Simulation summary

Q: What does r2SCAN give for Pd1 Pt5 W2 in C222, No. 21?
A: The average distance from Pt to its 12 nearest neighbors is 2.780 Å.

Q: What does PBEsol give for Co1 Fe5 Ni5 Pt1 in Cm, No. 8?
A: The average distance from Pt to its 12 nearest neighbors is 2.553 Å and the average distance from Co to its 12 nearest neighbors is 2.518 Å.

Q: What does r2SCAN give for Al1 Ni3 Pd3 Pt1 in C2/c, No. 15?
A: The average distance from Pt to its 12 nearest neighbors is 2.661 Å and the average distance from Ni to its 12 nearest neighbors is 2.656 Å.

Task: estimate the r2SCAN result for WCoPt2 in Cmcm.
Answer: average distance from Pt to its 12 nearest neighbors 2.732 Å

Task: estimate the r2SCAN result for Ag3 Al10 Cu2 Pt1 in Amm2, No. 38.
Answer: average distance from Pt to its 12 nearest neighbors 2.817 Å

Task: estimate the r2SCAN result for Nb8 Ni1 Pt3 in C2/m, No. 12.
Answer: average distance from Pt to its 12 nearest neighbors 2.833 Å and average distance from Ni to its 12 nearest neighbors 2.820 Å

Task: estimate the PBEsol result for Co2Ni3Pt5Cu6 in P1.
Answer: average distance from Pt to its 12 nearest neighbors 2.620 Å

Task: estimate the PBEsol result for Ag1 Ir1 Ni5 Pt1 in I2₁2₁2₁, No. 24.
Answer: average distance from Pt to its 12 nearest neighbors 2.601 Å

Q: What does r2SCAN give for Pt3 Ru5 in C2/m, No. 12?
A: The average distance from Pt to its 12 nearest neighbors is 2.720 Å.

Q: What does r2SCAN give for WNi5PtCu5 in Cm?
A: The average distance from Pt to its 12 nearest neighbors is 2.598 Å and the average distance from Ni to its 12 nearest neighbors is 2.544 Å.

Q: What does r2SCAN give for Co5 Ni6 Pt1 in Pm, No. 6?
A: The average distance from Pt to its 12 nearest neighbors is 2.561 Å and the average distance from Co to its 12 nearest neighbors is 2.497 Å.

Q: What does r2SCAN give for WCo2Pt in Cmcm?
A: The average distance from Pt to its 12 nearest neighbors is 2.639 Å.

Task: estimate the r2SCAN result for Pd3PtNi6 in Pm.
Answer: average distance from Pt to its 12 nearest neighbors 2.699 Å and average distance from Pd to its 12 nearest neighbors 2.647 Å

Q: What does PBEsol give for Co4 Fe1 Ni12 Pt1 in P1̄, No. 2?
A: The average distance from Pt to its 12 nearest neighbors is 2.517 Å.

Q: What does r2SCAN give for Fe3 Ni2 Pt4 in C2/m, No. 12?
A: The average distance from Pt to its 12 nearest neighbors is 2.673 Å.

Task: estimate the PBEsol result for Co4Pt3Mn2 in C2/m.
Answer: average distance from Pt to its 12 nearest neighbors 2.638 Å

Task: estimate the PBEsol result for Fe3 Ni5 Pt2 in P2/m, No. 10.
Answer: average distance from Pt to its 12 nearest neighbors 2.593 Å

Q: What does r2SCAN give for Ti3Ru3IrPt2Sn3 in Imm2?
A: The average distance from Pt to its 12 nearest neighbors is 2.832 Å.

Task: estimate the r2SCAN result for Ni3PtAg5 in Imm2.
Answer: average distance from Pt to its 12 nearest neighbors 2.742 Å

Task: estimate the r2SCAN result for Ag1 Al5 Cu1 Pt1 in Cmcm, No. 63.
Answer: average distance from Pt to its 12 nearest neighbors 2.765 Å

Task: estimate the PBEsol result for Co2 Cu8 Ni1 Pt3 in C2, No. 5.
Answer: average distance from Pt to its 12 nearest neighbors 2.596 Å and average distance from Ni to its 12 nearest neighbors 2.562 Å